1. the reaction Al(C2H5)3Br* + TiBr3* → Al(C2H5)2Br* + Ti(C2H5)Br3* on Al-terminated γ-TiAl(110): r2SCAN+rVV10//rev-vdW-DF2 (remark: this method puts whole depositions too far uphill; the energy of spin polarization is rev-vdW-DF2's; the slab's lower magnetic state isn't used) reaction energy E_rxn, non-interacting separate adsorbates -0.95 eV
2. surface reaction SiH(ads) → H(ads) + Si(ads) on Ru(10-11): RPBE//rev-vdW-DF2 (remark: not checked against measurements) reaction energy E_rxn, non-interacting separate adsorbates -0.23 eV
3. reaction AlH(CH3)2* → Al(CH3)2* + H* on Al-terminated θ-CuAl2(001) precovered with 15.7 Al per nm², 1.46 nm² cell: optB88-vdW//rev-vdW-DF2 (remark: this method puts whole depositions too far uphill) reaction energy E_rxn, non-interacting separate adsorbates 0.19 eV
4. loss of one Cl atom from adsorbed CH3Cl to the Ni(111) surface, leaving CH3* and Cl*: rev-vdW-DF2 (remark: not checked against measurements) reaction energy E_rxn, non-interacting separate adsorbates -1.47 eV
5. amorphous Al2O3 with 7.2 OH per 100 Å² of surface, reaction O-H* + Mo(PhEt)2 → O-Mo(PhEt)(PhEt·H)* (Mo(PhEt)2 = bis(ethylbenzene)molybdenum) at a full inhibitor layer of bis(dimethylamino)dimethylsilane (bound by SiMe2(NMe2)2 + H* → SiC4H12N* + C2H7N; 1.8 per nm²), less one molecule per cell,, 1.11 nm² cell: HSE06-D3(BJ)//r2SCAN+rVV10 (remark: not checked against measurements; one patch of a glass that a learned potential made; the slab has a lower form) reaction energy from the separated reactants to the adsorbed products -0.12 eV
6. loss of one H atom from adsorbed CH2CO to the W(110) surface, leaving CHCO* and H*: optB88-vdW//rev-vdW-DF2 (remark: not checked against measurements) reaction energy E_rxn, non-interacting separate adsorbates -0.59 eV
7. dissociation of adsorbed SiH3Cl into adsorbed SiH3 and an adsorbed Cl atom on Si-terminated IrSi(011) (axes b < a < c): rev-vdW-DF2 (remark: not checked against measurements) reaction energy E_rxn, non-interacting separate adsorbates -1.65 eV
8. Mo (110), bare, reaction MoOCl4 → MoOCl3* + Cl* at a full inhibitor layer of aniline (bound by aniline → C6H6N* + ½ H2; 2.6 per nm²), 1.54 nm² cell: r2SCAN+rVV10 (remark: not checked against measurements; the inhibitors move aside, over an unknown barrier) reaction energy from the separated reactants to the adsorbed products -1.88 eV
9. RuH2(PF3)4* → RuH2(PF3)3* + PF3* on Al-terminated RuAl(100): RPBE//rev-vdW-DF2 (remark: this method puts whole depositions too far uphill; an adsorbate has partly split) reaction energy E_rxn, non-interacting separate adsorbates -2.02 eV
10. H atom transfer from adsorbed CH2CH to the Si-terminated Mo5Si3(110) surface, leaving C2H2*: optB88-vdW//rev-vdW-DF2 (remark: not checked against measurements) reaction energy E_rxn, non-interacting separate adsorbates -0.34 eV
11. H atom transfer from adsorbed AlHCl2 to the Al-terminated Al3Ti(110) surface, leaving AlCl2*: RPBE//rev-vdW-DF2 (remark: this method puts whole depositions too far uphill) reaction energy E_rxn, non-interacting separate adsorbates 0.07 eV
12. mono-H-terminated Si(111), one H per top-layer Si, etch step (*Si)SiF3 → *SiF + SiF2(g) (SiF2 leaving; once the site has reacted with 2 HF), 1.15 nm² cell: HSE06-D3(BJ)//r2SCAN+rVV10 (remark: r2SCAN+rVV10 missed its lab check on desorption) reaction energy to the separated products 2.18 eV, E_des(product) 0.46 eV